Computed values

When a Be substitutional on Ga (Be_Ga) in cubic gallium(III) arsenide is calculated with HSE06 (remark: not checked against measurements), the highest stable charge state is 0.00 e and the minimum stable charge state is -1 e.